Simulation summary

r2SCAN, against HSE06's band edges gives H in an interstitial position (H<sub>i</sub>) in ScGaTe<sub>3</sub> (Pnma, orthorhombic) an E<sub>C</sub> − E<sub>D</sub> of 0.80 eV, a defect acceptor level above the valence band edge of 0.52 eV, an ionisation energy of the defect's deepest level with respect to the closer band edge of 0.52 eV and a H⁺ interstitial formation energy at the valence band edge of 1.38 eV. r2SCAN+rVV10, against HSE06's band edges predicts that H in an interstitial position (H<sub>i</sub>) in MgCd<sub>3</sub>Te<sub>4</sub> (I-42m, tetragonal) has an E<sub>C</sub> − E<sub>D</sub> of 0.80 eV, a defect acceptor level above the valence band edge of 1.21 eV, an ionisation energy of the defect's deepest level with respect to the closer band edge of 0.80 eV and a H⁺ interstitial formation energy at the valence band edge of 0.93 eV. r2SCAN, against HSE06's band edges gives interstitial Cu in ZrO2 (P42/nmc) an E<sub>C</sub> − E<sub>D</sub> of 0.68 eV, a defect acceptor level above the valence band edge of 5.03 eV and an ionisation energy of the defect's deepest level with respect to the closer band edge of 2.19 eV. r2SCAN+rVV10, against HSE06's band edges gives H in an interstitial position (H<sub>i</sub>) in HgBe<sub>2</sub>Te<sub>3</sub> (Pmn2<sub>1</sub>, orthorhombic) an E<sub>C</sub> − E<sub>D</sub> of 1.30 eV, a defect acceptor level above the valence band edge of 0.25 eV, an ionisation energy of the defect's deepest level with respect to the closer band edge of 0.25 eV and a H⁺ interstitial formation energy at the valence band edge of 1.49 eV.